{"compound": "yttrium oxide fluoride", "space_group": "Pnma", "method": "r²SCAN", "mean Bader charge (Y) [e]": 2.28, "mean Bader charge (O) [e]": -1.43, "mean Bader charge (F) [e]": -0.85}
{"compound": "CoIr3", "space_group": "I4/mmm", "method": "HSE", "theoretical band gap [eV]": 0.00}